DFT results

PBEsol+D3(BJ) gives CaMgAu2 (R-3m) a calculated band gap of 0.00 eV.

HSE06 hybrid DFT predicts that CsRbCaCl4(100) (I4mm) (8.0 Å film) has a calculated smallest direct gap of 5.667 eV.

r2SCAN meta-GGA predicts that a neutral P-site vacancy (site 6 of 8) in ordered In0.125Ga0.25Al0.625P (Pm) (32-atom cell) (remark: doubtful) has a net spin moment of the cell of 1 μB.

HSE06 hybrid DFT gives Ag substituting for Cu in CoCu2Al4 (C2/m) (1 in 10) a substitution energy of 0.42 eV.

GGA-PBEsol predicts that SrInSnH (P3m1) has an elastic constant C44 of 28.16 GPa, a Poisson's ratio (Hill average) of 0.220, a longitudinal speed of sound in a polycrystal of 3.692 km/s, a transverse speed of sound in a polycrystal of 2.212 km/s and an elastic Debye temperature of 253.8 K.

r²SCAN+rVV10 gives Ir substituting for Co in Ca2CoCuN2 (Pmmm) (1 in 4) a calculated gap between filled and empty levels of 0.000 eV.

GGA-PBEsol predicts that CaPt2(10-10) (P6_3/mmc) (13.9 Å film) has a work function of 3.37 eV.

r²SCAN+rVV10 predicts that orthorhombic CuGeO3 (Pmma) (remark: not the ground state) has a largest spin moment on one atom of 0.713 μB.

r²SCAN+D3(BJ)-ATM gives a neutral Ta-on-Rh antisite (next to 12 Rh) in TaRh7 (Fm-3m) (32-atom cell) a density of states within about 0.4 eV of the Fermi level of 0.965 states/eV per atom.

DFT-LDA gives a sheet of AgC4N3 (Ima2) (1 layer) (remark: doubtful) an electron effective mass of 2.92 electron masses.

r²SCAN0 gives MgV3O4F4 (Pm) a largest spin moment on one atom of 1.858 μB.

r2SCAN meta-GGA gives Ti substituting for Ga (site 3 of 6) in Ga6AlP3As4 (Cm) (1 in 18) a net spin moment of the cell of 1 μB and a largest spin moment on one atom of 0.788 μB.

MACE-MPA-0 (machine-learned potential) gives Zr3ON (R3c) a shear modulus (Hill average) of 92.33 GPa, a Young's modulus (Hill average) of 240.1 GPa, a highest zone-centre vibration of the computed cell of 496.6 cm⁻¹, an energy of mixing from Zr3O2 and Zr3N2 in the R-3c structure of 8.202 meV/atom, a Poisson's ratio (Hill average) of 0.300 and a longitudinal speed of sound in a polycrystal of 6.866 km/s.

r2SCAN meta-GGA gives BaAg2SiSe2Te2(100) (C2) (3.7 Å film) an ionization energy of 5.48 eV.

r2SCAN meta-GGA predicts that Rb4PtP2 (C2/m) has a volume of 38.0 Å³ per atom.

r²SCAN+SOC gives a neutral Pd-on-Pt antisite in PtPdSi (Pnma) (24-atom cell) a density of states within about 0.4 eV of the Fermi level of 0.183 states/eV per atom.